First-principles data

crystal	symmetry	system	functional	remark	result
LaGaSe2	P21	(001) in-plane biaxial strain of +1%	LDA	-	calculated band gap 0.58 eV
BaCdOPo	P63mc	-	GGA-PBEsol	-	volume 28.6 Å³ per atom
Hf3ZrCN3	Pm-3m	-	r2SCAN+SOC	-	density of states within about 0.2 eV of the Fermi level 0.270 states/eV per atom
CaInBr3	Cmcm	-	HSE	-	calculated band gap 3.88 eV
Zr2MoAu	P4/mmm	-	PET-OMAD-S (machine-learned potential)	-	lowest optical phonon at the zone centre (negative if imaginary) 104.4 cm⁻¹
CaPbTeBr2	P2/m	-	rVV10	-	hole mass (harmonic mean over directions) 0.797 m_e; shear modulus (Hill average) 11.40 GPa; Young's modulus (Hill average) 29.31 GPa; highest zone-centre vibration of the computed cell 194.4 cm⁻¹; energy of mixing from Pb2TeBr2 and Ca2TeBr2 in the R-3m structure -2.134 meV/atom; Poisson's ratio (Hill average) 0.285
MnPt8	I4/mmm	+6.75% [100]/[001] shear strain	LDA	-	density of states within about 0.2 eV of the Fermi level 1.249 states/eV per atom; spin polarisation near the Fermi level 26.16 %; largest spin moment on one atom 3.422 μB
Zr2P2O	C2/m	-	r²SCAN	-	volume 18.9 Å³ per atom
CsMgCuSe2	Cmme	-	r²SCAN	-	electron effective mass 0.40 electron masses
Hf6ZnAg5	Cmm2	-	PET-OMat-S (machine-learned potential)	-	lowest optical phonon at the zone centre (negative if imaginary) 55.94 cm⁻¹
sulfuryl azide fluoride	Cc	at p = 0.5 GPa	HSE03	-	calculated band gap 5.80 eV
Na3LiSr2O4	Cm	-	mTASK	doubtful	hole mass (harmonic mean over directions) 2.967 m_e